First-principles data

layered perovskite KLaTiO4, +1.6% (001) biaxial strain, out-of-plane dimension fixed by GGA-PBEsol → conduction-band effective mass 0.81 m₀
MnS in Cmc21, +1.5% [100] uniaxial strain by LDA (remark: doubtful) → conduction-band effective mass 5.06 m₀
HfGe5N8 in I-4 by GGA-PBE → conduction-band effective mass 0.23 m₀
Li2BiNbO6 in R-3 by PBE+U → conduction-band effective mass 0.68 m₀
InAl2P3 in Cmc21, (001) plane strained biaxially by -0.75% by GGA-PBE (remark: doubtful) → conduction-band effective mass 0.34 m₀
Ga2AlN3 in R3 by GGA-PBEsol → conduction-band effective mass 0.22 m₀
ordered GaP0.75As0.25 in Cm, -1.5% [010] uniaxial strain by GGA-PBEsol (remark: doubtful) → conduction-band effective mass 0.08 m₀
CaSO4 in F-43m, +1% uniaxial strain along [111] by r²SCAN → conduction-band effective mass 0.71 m₀
ordered CdS0.4Se0.4Te0.2 in I-4m2, -4.5% [001] uniaxial strain by GGA-PBEsol → conduction-band effective mass 0.06 m₀
CuGaSiO4 in Cc, (001) plane strained biaxially by +1% by r2SCAN+D4 → conduction-band effective mass 1.06 m₀
HfSnS3Se in P3m1, -1.2% [1-100] uniaxial strain by rev-vdW-DF2 (remark: doubtful) → conduction-band effective mass 0.44 m₀
ordered SrHf0.5Zr0.5O3 in P21/c, +2.4% (001) biaxial strain, out-of-plane dimension fixed by LDA → conduction-band effective mass 0.61 m₀